Computed values

monoclinic InAlP2(010) surface in Cm, monoclinic, film 6.0 angstroms in thickness by DFT (PBEsol) -> ⟨dNN⟩ 2.393 Å, height difference between the highest and lowest nuclei in the film 4.562 Å, smallest interatomic separation 2.317 Å
KAgIn2Se4 in I-4 by DFT (PBE) (remark: doubtful) -> mean clamped-ion dielectric constant 7.378, static refractive index n(0) averaged over directions 2.716